We ran PBEsol+D3 on In₂B₂As₃P (Fmm2, No. 42) (remark: doubtful: it includes the strain energy of another functional's geometry) and found that its ΔH_mix relative to InBAs₂ (P-4m2) and InBP₂ (P-4m2) is 1.673 meV per atom.
We ran PBEsol+D3 on In₂B₂AsP₃ (Fmm2, No. 42) (remark: doubtful: it includes the strain energy of another functional's geometry) and found that its ΔH_mix relative to InBAs₂ (P-4m2) and InBP₂ (P-4m2) is 1.852 meV per atom.